According to TASK, a substitutional Sb at a Si dangling-bond site with two C and one N back bonds near the nitrided SiO2/4H-SiC(11-20) interface (0.7 Å into the 4H-SiC from interface 1) (remark: one site in one model; one charge is only metastable; its depth differs with its charge; the same calculation in HSE06 missed its lab check) has a -1/-2 CTL referenced to the 4H-SiC VBM of 3.70 eV.